DFT results

* LaB₂C [R-3m, #166], NSP calculation: DFT (r2SCAN) formation energy -0.5 eV atom⁻¹
* SnTi₁₅Bi₁₆O₅₆ [P-1, #2]: DFT (r2SCAN) formation energy -2.3 eV atom⁻¹